MoNb (#74) / MACE-MPA-0 (machine-learned potential) / shear modulus (Hill average) 76.44 GPa / Young's modulus (Hill average) 208.0 GPa / Poisson's ratio (Hill average) 0.360 / longitudinal speed of sound in a polycrystal 6.118 km/s / transverse speed of sound in a polycrystal 2.859 km/s / elastic Debye temperature 374.4 K; vs measured: Nb0.5Mo0.5 (alloy, bcc, Im-3m): Debye temperature 380 K (calorimetric)